When randomly distributed substitutional Mg on W sites in tungsten (Im-3m) (3.0 per 100 lattice sites) is calculated with GGA-PBEsol, the shortest distance from Mg to the nearest Mg is 2.70 Å, the shortest distance from Mg to the nearest W is 2.74 Å and the shortest distance from W to the nearest W is 2.64 Å.